Simulation summary

r²SCAN on HSE06 geometries gives an iridium atom occupying a silicon lattice site (Ir<sub>Si</sub>) in 4H-SiC (4H polytype, charge -2, spin 3/2, on the hexagonal site of Si, about C3v symmetry, nucleus: C with 4 Si at 1.87 to 1.90 Å, 4.8 Å from the atom with the most spin, mean of 3 alike) a Voronoi atomic spin population ρ of 0.011 electrons.
r²SCAN on HSE06 geometries gives a chromium atom occupying a silicon lattice site (Cr<sub>Si</sub>) in zinc-blende Si<sub>0.5</sub>Ge<sub>0.5</sub> (an ordered alloy, charge -1, spin 3/2, about C3v symmetry, nucleus: Si with 4 Ge at 2.40 to 2.41 Å, 3.91 Å from the atom with the most spin, mean of 6 alike) (remark: may be spin-contaminated) a Voronoi atomic spin population ρ of -0.008 electrons.
HSE06 gives Ti on Hf's site next to interstitial H in HfZrO4 (Pc) (polar orthorhombic phase, Hf and Zr in alternate (001) planes, charge -2, spin 1/2, about C1 symmetry, nucleus: Hf with 1 H at 1.98 Å and 7 O at 2.06 to 2.49 Å, 3.61 Å from the atom with the most spin) a Voronoi atomic spin population ρ of 0.001 electrons and a d-orbital spin population in the atom's PAW sphere of 0.001 electrons.
PBEsol on HSE06 geometries predicts that a gold atom occupying a gallium lattice site (Au<sub>Ga</sub>) in zinc-blende GaAs (charge +1, spin 3/2, about C3v symmetry, nucleus: As with 3 Ga at 2.46 to 2.47 Å and 1 Au at 2.53 Å, 2.53 Å from the atom with the most spin) (remark: the ground state is unsure; not a gapped ground state in this method) has a Voronoi atomic spin population ρ of 0.279 electrons.
DD-PBE0 on HSE06 geometries predicts that an oxygen monovacancy paired with a lanthanum atom occupying a zirconium lattice site (V<sub>O</sub>–La<sub>Zr</sub>) in monoclinic ZrO<sub>2</sub> (P2<sub>1</sub>/c, no. 14) (charge -2, spin 1/2, on the O site with 3 Zr at a mean 2.09 Å, about C1 symmetry, nucleus: Zr with 6 O at 2.05 to 2.35 Å, 3.31 Å from the atom with the most spin) has a Voronoi atomic spin population ρ of -0.020 electrons.
DD-PBE0 on HSE06 geometries predicts that a gold atom occupying an aluminum lattice site (Au<sub>Al</sub>) in α-Al<sub>2</sub>O<sub>3</sub> (R-3c, no. 167) (charge 0, spin 1, about C3 symmetry, nucleus: Au with 6 O at 2.06 to 2.16 Å, part of the defect and with the most spin) has a Voronoi atomic spin population ρ of 0.993 electrons.
PBEsol on HSE06 geometries gives a chromium interstitial defect paired with gold on a lattice site (Cr<sub>i</sub>–Au<sub>Si</sub>) in diamond cubic Si (charge +1, spin 1, about C3v symmetry, nucleus: Si with 4 Si at 2.35 to 2.36 Å, 8.21 Å from the atom with the most spin, mean of 3 alike) (remark: may be spin-contaminated) a Voronoi atomic spin population ρ of -0.020 electrons.
DD-PBE0 on HSE06 geometries predicts that Sc on La's site in hexagonal La2O3 (P-3m1) (charge +1, spin 1/2, about Cs symmetry, nucleus: Sc with 4 O at 1.99 to 2.02 Å, part of the defect, 3.15 Å from the atom with the most spin) has a Voronoi atomic spin population ρ of -0.009 electrons.